bare (100)-oriented silicon surface with asymmetric dimers in a primitive (2×2) pattern, N atom (in C4H13N2Si; bonded to 2 C and Si) of reacted SiH(NMe2)3 (split into C4H13N2Si (on Si) and C2H6N (on Si)), θ = 0.85 nm⁻² by r²SCAN ΔSCF on r²SCAN+rVV10 geometries (remark: not checked against measurements; other products may be lower) => core-level N 1s binding-energy shift (relative to N bonded to 2 C and Si in gaseous SiH(NMe2)3) 0.49 eV, initial-state part of the N 1s shift (relative to N bonded to 2 C and Si in gaseous SiH(NMe2)3) 2.09 eV, final-state (screening) part of the N 1s shift (relative to N bonded to 2 C and Si in gaseous SiH(NMe2)3) -1.60 eV
abstraction SiH2Cl2(g) + SiCl3(g) → SiH2Cl(g) + SiCl4(g) by PW6B95-D3(BJ)//ωB97X-D3(BJ) (remark: the same calculation in ωB97M-V missed its lab check on activation energies) => activation enthalpy at 298 K (from separated reactants, doublet path) 65.0 kJ/mol
reaction Ti(NH2)CpCl3* → Ti(NH2)CpCl2* + Cl* on N/Ti-terminated TiN(100) by harmonic transition-state theory on optB88-vdW//rev-vdW-DF2 (remark: the same calculation in rev-vdW-DF2 missed its lab check on barriers) => log10 of the forward rate constant in s⁻¹ (200 °C) 5.5, log10 of the forward rate constant in s⁻¹ (300 °C) 6.9, log10 of the forward rate constant in s⁻¹ (400 °C) 7.9, log10 of the backward rate constant in s⁻¹ (300 °C, per site at unit coverages) 6.4
MoO2Cl2 + bare rutile TiO2(110) system, coverage 0.87 per nm², reacted: split into MoO2Cl (on O and Ti) and Cl (on Ti), 1 Mo-Cl bond opened by HSE06-D3//r²SCAN+rVV10 (remark: not checked against measurements; depends on the slab's thickness; other products may be lower) => reactive adsorption energy from the gas (negative if exothermic) -2.26 eV
germanium in #227, uniaxial tension along [111] superimposed on a constant hydrostatic pressure of 8 GPa, other stress components relaxed, stress and strain relative to the hydrostatic state by r2SCAN => strain enthalpy (at 15% tensile strain) 224.9 meV/atom, strain enthalpy (at 17.5% tensile strain) 289.1 meV/atom, strain enthalpy (at 20% tensile strain) 354.8 meV/atom, strain enthalpy (at 22.5% tensile strain) 419.8 meV/atom, strain enthalpy (at 25% tensile strain) 483.1 meV/atom
bare m-ZrO2(-111) surface, F atom (bonded to C; one of 5 alike) of intact adsorbed hexafluoroacetylacetone (enol), θ = 0.75 nm⁻² by r²SCAN on r²SCAN+rVV10 geometries (remark: at best metastable, as a reacted form is lower) => Bader charge of F (ground state) -0.67 e, Bader charge of F (with the core hole, counting its charge) 0.06 e, adsorbate's gain of Bader electrons with the core hole (which overstates the charge transfer) 0.12, range of the initial-state F 1s shifts over the like atoms (highest less lowest) 0.30 eV
Si27C18O45H54 supercell representing low-k OSG (SiCOH) with 2 terminal methyls per 3 Si, reaction Si-O + H2O → Si-OH + H-O of one molecule with one Si-O bond, at the product geometry following scission of a representative 1.62 Å bond in a 150° Si–O–Si linkage, attacked Si originally attached to 3 O and 1 C, leaving-group O to 2 Si by r²SCAN+rVV10 (remark: the glass is a bond-switching model) => distance from the attacked Si to the leaving O 3.27 Å, distance from the attacked Si to the molecule's O 1.62 Å, distance from the molecule's O to the transferred H 3.06 Å, distance from the leaving O to the transferred H 0.98 Å
iridium, He interstitial migration, path: the lowest for long-range travel by RPBE (remark: the same calculation in PBEsol missed its lab check) => migration volume (positive if pressure raises the barrier) 0.7 Å³, slope of the migration barrier with tensile biaxial strain in the (111) plane (minimum over orientations) -131 meV/%, slope of the migration barrier with tensile biaxial strain in the (111) plane (maximum over orientations) 88 meV/%, slope of the migration barrier with tensile strain under uniaxial stress along [100] (minimum over orientations) -16 meV/%, slope of the migration barrier with tensile strain under uniaxial stress along [100] (maximum over orientations) 13 meV/%
single gas-phase pair of neutral In and Hf atoms, projectile: In, target: Hf at rest, energy: lab frame, scattering: classical, potential: repulsive part, state: lowest found by scalar-relativistic r²SCAN (remark: not checked against measurements) => nuclear stopping cross section (at 164 eV) 425 eV Å², nuclear stopping cross section (at 493 eV) 814 eV Å², nuclear stopping cross section (at 1643 eV) 1570 eV Å², nuclear stopping cross section (at 4930 eV) 2660 eV Å²
wet-etch step in which aqueous HF2⁻ breaks the Si-H bond in silicon native oxide (modeled as the cluster Si(OSiH3)3-H), associative pathway, 3 additional explicit waters, etchant concentration 1 mol/L by ωB97M-V/SMD//B3LYP-D4 (remark: this method missed its lab check; the change with temperature is unreliable) => Gibbs energy barrier at 80 °C (largest rise from the reactants or any minimum reached first) 89.2 kJ/mol, log10 of the Eyring rate per bond in s⁻¹ (80 °C, 1 mol/L of etchant) -0.3
V_O in a monoclinic-HfO2(001) stack between TaN(001) electrodes, 1.9 angstrom from the electrode's outer atomic plane at interface no. 2, bonding partners 2 Hf and 1 Ta, 7.5×10¹³ per square centimetre by HSE06 (remark: one site in one model; includes another atom's leaving its site; unstable Bader basins) => number of Bader electrons that the electrode gains from the defect 0.95
gas-phase dissociative ionization e⁻ + Ga(OMe)3 → Ga(OMe)2 + OCH3⁺ (rearranged) + 2 e⁻ by ωB97M-V//ωB97X-D3(BJ) (remark: not checked against measurements) => thermochemical threshold energy at 0 K 10.82 eV
F-43m InP containing 7.3×10²⁰ cm⁻³ of Se_P defects (3.7% of P sites), periodically arranged neutral impurities, cell dimensions from r2SCAN+rVV10 for the undoped crystal, no spin-orbit interaction by TASK on r²SCAN geometries (remark: the same calculation in HSE06 missed its lab check; the sampled k-points may miss some valleys) => optical effective mass of the electrons 0.296 m_e, unscreened plasma energy 1.84 eV
amorphous Ga-Zn-O with Ga:Zn = 1:1, Zn atom (neighbours O at 1.92, 1.93, 1.97 and 2.02 Å; nearest metal Ga at 2.93 Å; 4.9 Å from the defect) at an O vacancy holding one H (charge 0; as H on metal; the missing O was bonded to 2 Ga and 1 Zn; nearest metals Ga at 1.9 Å, Ga at 1.9 Å, Zn at 2.0 Å, Ga at 3.6 Å and Ga at 3.6 Å) by r2SCAN (remark: a learned potential made the glass; it may ionize in a larger cell; this form is never the stable one in HSE06) => net s spin on the atom (in its PAW sphere) 0.004 electrons, net p spin on the atom (in its PAW sphere) 0.003 electrons, net d spin on the atom (in its PAW sphere) 0.002 electrons
reaction Mo(C6H6)2* + O* → Mo(C6H6)* + cyclo[CH(O)CHCHCHCHCH]* on Mo(321) by harmonic transition-state theory on r²SCAN+rVV10//rev-vdW-DF2 (remark: the same calculation in rev-vdW-DF2 missed its lab check on barriers; a much lower path may exist; only an estimate, as no saddle converged) => log10 of the forward rate constant in s⁻¹ (200 °C, per site at unit coverages) -9.5, log10 of the forward rate constant in s⁻¹ (300 °C, per site at unit coverages) -5.5, log10 of the forward rate constant in s⁻¹ (400 °C, per site at unit coverages) -2.7, log10 of the backward rate constant in s⁻¹ (300 °C, per site at unit coverages) -1.2
amorphous In-Zn-O with In:Zn = 1:3, Zn atom (bonded to 4 O; 3.11 Å from the defect) at an O vacancy holding two H (charge 0; as two H on metals; the missing O was bonded to 1 In and 3 Zn; nearest metals Zn at 2.1 Å, Zn at 2.1 Å, Zn at 2.3 Å, In at 2.3 Å and Zn at 3.2 Å) by r2SCAN (remark: not checked against measurements; a learned potential made the glass; with the core hole its sign may differ) => initial-state Zn 1s binding-energy shift (relative to its element's mean in the defect-free film) 0.02 eV, initial-state Zn 1s binding-energy shift (relative to the same atom without the defect) -0.07 eV